Calculated properties

At the HSE level, HgZn$_{4}$SeTe$_{4}$ (P1, no. 1) ((001) plane strained biaxially by +2.4%) shows a computed bandgap energy of 1.36 eV.